Calculated properties

With HSE06 on r²SCAN geometries, we obtain for an O atom (bonded to 2 In and 2 Zn; 3.33 Å from the defect) at an O vacancy (charge 0; the missing O was bonded to 1 In, 1 Ga and 1 Zn; nearest metals In at 1.6 Å, Ga at 1.7 Å, Zn at 2.2 Å, Zn at 3.0 Å and Ga at 3.6 Å) in InGaZnO₄ with an amorphous structure (remark: such values missed their lab check; a learned potential made the glass) a nuclear quadrupole coupling constant C_Q of ¹⁷O of 1.91 MHz.
With r²SCAN, we obtain for an O atom (bonded to 4 In; 3.28 Å from the defect) at interstitial H (charge -1; as a hydroxyl; nearest metals Zn at 2.6 Å, In at 2.8 Å, In at 2.9 Å, In at 3.1 Å and In at 3.1 Å) in a-InGaZnO (In:Ga:Zn = 5:1:3) (remark: such values missed their lab check; a learned potential made the glass; metals trap two of the electrons, and in HSE06 such forms are almost never as stable as charge +1; includes a lasting rearrangement of the glass) a nuclear quadrupole coupling constant C_Q of ¹⁷O of 2.02 MHz and an asymmetry parameter of the nuclear quadrupole interaction of 0.86.
With HSE06 on r²SCAN geometries, we obtain for an O atom (bonded to 1 In and 2 Ga; 2.53 Å from the defect) at an O vacancy (charge 0; the missing O was bonded to 3 Ga; nearest metals Ga at 1.4 Å, Ga at 1.5 Å, Ga at 2.3 Å, Ga at 2.7 Å and Ga at 3.4 Å) in a-In-Ga-O (cation ratio In:Ga = 1:5) (remark: such values missed their lab check; a learned potential made the glass; includes a lasting rearrangement of the glass) a nuclear quadrupole coupling constant C_Q of ¹⁷O of 4.38 MHz.
With r²SCAN, we obtain for an O atom (bonded to 3 In and 1 Ga; 2.89 Å from the defect) at an O vacancy holding one H (charge +1; as H on metal; the missing O was bonded to 4 In; nearest metals In at 2.2 Å, In at 2.3 Å, In at 2.4 Å, In at 2.5 Å and In at 3.7 Å) in a-In-Ga-O (cation ratio In:Ga = 1:1) (remark: such values missed their lab check; a learned potential made the glass) a nuclear quadrupole coupling constant C_Q of ¹⁷O of 2.69 MHz and an asymmetry parameter of the nuclear quadrupole interaction of 0.51.